Formula	System	Theory	Remark	Change in transition-state energy from the clean surface, with both energies relative to the gas [eV]
reaction Ru(Me-amd)2(CO)2* → Ru(Me-amd)(CO)2* + Me-amd* on Ru(0001) precovered with 1.3 Me-amd per nm²	1.59 nm² cell, Me-amd: N,N'-dimethylacetamidinate	optB88-vdW//rev-vdW-DF2	the same calculation in rev-vdW-DF2 missed its lab check on clean surfaces' barriers; the search may have missed a lower arrangement of the layer; the clean surface was searched harder than the layer; it binds differently on the clean surface	0.40